Calculated properties

bare Ru(0001), Ru atom (in O3Ru; bonded to 3 O, and to 2 Ru of the surface) of the adsorbed product of the step RuO4 → RuO3* + O*, coverage 0.99 per nm² by RPBE ΔSCF on r2SCAN+rVV10 geometries (remark: its lab check passed, but had no case like this; the product may have lower forms; less sure for a transition metal in a compound) → core-level Ru 3d5/2 binding energy (from the Fermi level, calibrated to one measured line) 281.47 eV, core-level Ru 3d5/2 binding-energy shift (relative to the substrate's own line) 1.48 eV